rigid-ion Morse (force field) gives monoclinic Zn4SnGeO8 (No. 12) (remark: without LO-TO splitting) a highest optical phonon frequency at Γ of 831 cm^-1.

PBEsol gives tetragonal Mg2CuAlSe4 (No. 121) (remark: without LO-TO splitting) a highest optical phonon frequency at Γ of 343 cm^-1.